compound & space group & system & functional & remark & WF [eV] \\
\hline
V7Sn(100) slab & I4/mmm & t_film = 10.6 Å & r2SCAN+SOC & - & 4.57 \\
Pd4AuSn & C2/m & (100) surface, 12.5 Å film & DFT-r2SCAN & - & 4.41 \\
HfCuZn(10-10) slab & P-62m & t_film = 17.5 Å & vdW-DF3-opt2 & - & 4.19 \\
Zn3In(010) slab & Cmcm & t_film = 12.6 Å & DFT-r2SCAN & - & 4.20 \\
LaZr8(001) slab & I4/mmm & t_film = 4.5 Å & DFT-HSE06 & - & 3.57 \\
Ba3Pd2Zn4(110) slab & C2/m & t_film = 8.3 Å & r2SCAN+SOC & - & 2.76 \\
Ru4CoAl5(110) slab & P4/mmm & t_film = 6.3 Å & DFT-r2SCAN & - & 4.79 \\
Co6GaAl5 & Cmmm & (010) surface, 6.0 Å film & DFT-r2SCAN & - & 4.89 \\
Cr2Se2ClI & Pmm2 & 2D sheet, 2-layer stack & revTPSS & doubtful & 6.20 \\
NbIr5Ga4(110) slab & P4/mmm & t_film = 4.2 Å & DFT-HSE06 & - & 4.84 \\
V5Se4 & I4/m & (101) surface, 12.3 Å film & DFT-PBEsol & - & 3.88 \\
CuInSn2 & P4/mmm & (110) surface, 4.5 Å film & DFT-HSE06 & - & 4.45 \\
Pd2NiSb6 & P-31m & (11-20) surface, 13.2 Å film & DFT-r2SCAN & - & 4.69 \\
Ru3Co3Ni2Al4 & P2/m & (100) surface, 12.1 Å film & HISS & doubtful & 4.53 \\
WIr2Ga & - & (110)-oriented slab, t ≈ 10 Å, outermost Ga atoms replaced with Sn & DFT-HSE06 & - & 4.49 \\
Ru2Co3(110) slab & Immm & t_film = 8.4 Å & DFT-HSE06 & doubtful: the cells may be in different spin or electronic states, so their differences needn't come from the stated change & 4.76 \\
Cu3Au-type Pt3Sn(311) slab & - & t_film = 3.6 Å & DFT-HSE06 & - & 4.97 \\
La5YIn6(010) slab & Immm & t_film = 7.7 Å & WC & - & 3.16 \\
U2BiN2(101) slab & I4/mmm & t_film = 3.7 Å & DFT-PBEsol & - & 2.64 \\
Ti2Ag3(110) slab & P4/nmm & t_film = 9.4 Å & DFT-PBEsol & - & 4.47 \\
Hf2ZrCN2 & Immm & (010) surface, 11.4 Å film & DFT-r2SCAN & - & 2.39 \\
Ti8In(001) slab & I4/mmm & t_film = 7.8 Å & DFT-HSE06 & - & 3.73 \\
PdZrWSe6 & - & neutral point defect W(Se) (site 3 of 6) in a sheet, 27-site supercell & DFT-HSE06 & - & 5.38 \\
Ba6Pd2Zn(11-20) slab & P-31m & t_film = 7.9 Å & HISS & - & 2.21 \\